{"formula": "low-density non-crystalline InGaZnO₄ (mass density 4.75 g/cm³)", "case": "O atom (bonded to 2 In and 2 Zn; 2.65 Å from the defect) at an O vacancy holding two H (charge +2; as one H on metal and a hydroxyl; the missing O was bonded to 2 In, 1 Ga and 1 Zn; nearest metals Zn at 2.0 Å, Ga at 2.1 Å, In at 2.6 Å, In at 2.7 Å and Ga at 3.3 Å)", "xc": "LAK on r²SCAN geometries", "remark": "such values missed their lab check; a learned potential made the glass", "¹⁷O quadrupolar coupling constant C_Q [MHz]": -2.63}